Crystal & Space group & Case & Method & Result \\
\hline
AlGa$_3$O$_6$ & #146 & (0001) biaxial strain, ε = +1% & GFN1-xTB (tight binding) & energy difference ΔE with respect to the unstrained lattice 1.941 meV atom⁻¹; average of the two in-plane principal stresses (tension taken as positive) 2.938 GPa \\
CuCo & P-3m1 & on the lattice of RhCo & DFT-PBE & mean nearest-neighbour distance 2.546 Å; avg. NN distance at the Cu site (12 neighbors) 2.651 Å \\